DFT results

Q³ α-cristobalite SiO2(101) surface (4.9 SiOH nm⁻²), band of the O-H stretch of OH bonded to Hf (the 3rd highest in wavenumber of 3 such; one mode per cell) at the reacting site before the step Hf-O-H* + ZnEt2 → Hf-O-ZnEt* + C2H6 (earlier: HfCl4 binds at O-H and loses Cl as HCl, then H2O replaces the grafted group's Cl with OH, releasing HCl (three times)), cell area 1.6 nm²; r2SCAN+rVV10 (remark: such values missed their lab check in r2SCAN+rVV10); harmonic vibrational wavenumber ν̃: 3807 cm^-1; anharmonic wavenumber estimated from a Morse potential: 3623 cm^-1; harmonic band position after H → D exchange: 2771 cm^-1